crystal & space group & theory & energy of formation [eV/atom] \\
\hline
strontium calcium orthosilicate & P21/m, monoclinic & r²SCAN & -3.26 \\
LiY4CuO8 & Cmmm & r²SCAN & -3.10 \\
AgPdAuO4 & Imma, orthorhombic & r²SCAN & -0.24 \\
ScTiRh2 & P4/mmm, tetragonal & r²SCAN & -0.93 \\